Calculated properties

Calculations on a complex of an oxygen interstitial defect and a hydrogen interstitial defect (O(i)–H(i)) in Ge (at the measured lattice, charge +1, C2 symmetry, local vibrational mode: the highest of 5, mainly a stretch of O-H) with RPBE yield a harmonic vibrational frequency (64-site supercell, single k-point) of 3370 cm^-1. Calculations on a complex of a hydrogen interstitial defect and a carbon interstitial defect (H(i)–C(i)) in Si (charge -1, C1 symmetry, local vibrational mode: the 3rd highest of 6, a bend or wag of H across its bond to C) with HSE06 at r2SCAN's lattice yield a harmonic vibrational frequency (64-site supercell, single k-point) of 957 cm^-1. Calculations on the band of the scissor of NH2 bonded to Si (6 modes per cell) on (10-10) surface of β-Si3N4 bearing 4.5 NH2 and 4.5 NH per square nanometer (cell area 1.3 nm²) with r2SCAN+rVV10 (remark: such values missed their lab check in r2SCAN+rVV10) yield a harmonic vibrational frequency (intensity-weighted average) of 1581 cm^-1 and a vibrational wavenumber in the harmonic approximation with hydrogen exchanged for deuterium of 1179 cm^-1. Calculations on the band of the antisymmetric N-H stretch of hydrogen-bonded NH2 bonded to Al (one mode per cell) at the reacting site after the step N-H* + Hf(NMe2)4 → N-Hf(NMe2)3* + HNMe2 on AlN(10-10) with NH2 and H coadsorbed one per site on all first-layer Al and N atoms respectively (cell area 0.9 nm²) with PBEsol (remark: the product may have lower forms) yield a harmonic frequency of 3424 cm^-1. Calculations on the band of the symmetric C-H stretch of CH3 bonded to C (2 modes per cell) at the reacting site after the step O-H* + Hf(NEtMe)4 → O-Hf(NEtMe)3* + HNEtMe on OH-terminated amorphous SiO2 (4.1 OH nm⁻²) (cell area 1.5 nm²) with rev-vdW-DF2 (remark: such values missed their lab check in r2SCAN+rVV10; one small patch, and a learned potential made the glass; the product may have lower forms) yield a harmonic vibrational frequency (intensity-weighted average) of 2945 cm^-1. With HSE06 at r2SCAN's lattice, we obtain for a complex of a hydrogen interstitial defect and a nitrogen atom occupying a carbon lattice site (H(i)–N(C)) in 4H-CSi (space group P6_3mc) (4H polytype, charge 0, Cs symmetry, local vibrational mode: the 2nd highest of 4) a harmonic vibrational frequency of 1522 cm^-1. With r2SCAN+rVV10, we obtain for a gain peak (mostly the antisymmetric C-H stretch of CH3 bonded to N; the lower in wavenumber of 2 such) in the infrared difference spectrum (after less before, reacting groups only, field normal to the surface, 20 cm-1 line width) of the step Hf(NMe2)4 → Hf(NMe2)3* + NMe2* on uncovered (0001) face of ruthenium (cell area 1.0 nm²) (remark: such values missed their lab check in r2SCAN+rVV10; the product may have lower forms) a harmonic frequency of 2992 cm^-1. With rev-vdW-DF2, we obtain for the band of the rock of CH3 bonded to C (the lower in wavenumber of 2 such; 2 modes per cell) at the reacting site after the step O-H* + Hf(MeCp)2Me(OMe) → O-Hf(MeCp)2(OMe)* + CH4 on hydroxylated α-Al2O3(0001), with 15.3 bridging OH per nm² (1.4 nm² cell) (remark: such values missed their lab check in r2SCAN+rVV10; the product may have lower forms) a harmonic vibrational frequency (intensity-weighted average) of 965 cm^-1. With ωB97X-D3(BJ), we obtain for gaseous WFCl2 (name: dichlorofluorotungsten) a mode 1 harmonic frequency (6 modes sorted low to high) of 94 cm^-1, a mode 2 harmonic frequency (6 modes sorted low to high) of 97 cm^-1, a mode 3 harmonic frequency (6 modes sorted low to high) of 143 cm^-1, a mode 4 harmonic frequency (6 modes sorted low to high) of 412 cm^-1, a mode 5 harmonic frequency (6 modes sorted low to high) of 428 cm^-1 and a mode 6 harmonic frequency (6 modes sorted low to high) of 687 cm^-1. With PBEsol at r2SCAN's lattice, we obtain for a complex of a calcium atom occupying a hafnium lattice site and a carbon atom occupying an oxygen lattice site (Ca(Hf)–C(O)) in monoclinic HfO2 (space group P2_1/c) (charge -1, at a 3-fold site of O, C1 symmetry, local vibrational mode: the only one) (remark: its lab check passed, but had no case like this) a harmonic vibrational frequency of 906 cm^-1. Calculations on gaseous HfOCl⁺ (singlet, cation of: chlorooxohafnium) with ωB97X-D3(BJ) yield a mode 1 harmonic frequency (3 modes sorted low to high) of 196 cm^-1, a mode 2 harmonic frequency (3 modes sorted low to high) of 441 cm^-1 and a mode 3 harmonic frequency (3 modes sorted low to high) of 1039 cm^-1. Calculations on the band of the antisymmetric deformation of GeH3 bonded to Si (2 modes per cell) at the reacting site after the step GeH4(g) → GeH3* + H* (at the two atoms of one dimer (bare Si and bare Si)) on clean Si0.5Ge0.5(001)-2×1 (cell area 2.5 nm²) with PBEsol (remark: the product may have lower forms) yield a harmonic vibrational frequency (intensity-weighted average) of 842 cm^-1. Calculations on Si on Ga's site next to interstitial H in zinc-blende GaAs (space group F-43m) (charge 0, C3v symmetry, local vibrational mode: the highest of 3, mainly a stretch of Si-H) with r²SCAN yield a harmonic vibrational frequency of 1908 cm^-1, a harmonic vibrational frequency (64-site supercell, single k-point) of 1927 cm^-1, a wavenumber ν̃ in the harmonic approximation for ²H on the defect's H site of 1369 cm^-1 and an ω_harm (defect ²⁸Si → ³⁰Si) of 1907 cm^-1. With ωB97X-D3(BJ), we obtain for gaseous FNO⁻ (doublet, much stretched, anion of: nitrosyl fluoride) a mode 1 harmonic frequency (3 modes sorted low to high) of 230 cm^-1, a mode 2 harmonic frequency (3 modes sorted low to high) of 411 cm^-1 and a mode 3 harmonic frequency (3 modes sorted low to high) of 1788 cm^-1.